* RbScTe2 in No. 166: AMSET without the carriers' screening of phonons (r2SCAN's bands fitted to HSE06's, with spin-orbit coupling) POP share of the total electron scattering rate at 600 K (pure crystal) 98 %
* TlScS2 in No. 166, temperature: 600, bands: hse06, carriers: electrons, doping: 19: AMSET without the carriers' screening of phonons (r2SCAN's bands fitted to HSE06's, with spin-orbit coupling) POP share of the total electron scattering rate at 600 K (pure crystal) 84 %, polar optical phonon scattering rate of electrons in the pure crystal at 600 K 288.6 per ps, thermoelectric power from AMSET for 10¹⁹ electrons/cm³ at 600 K -438 μV/K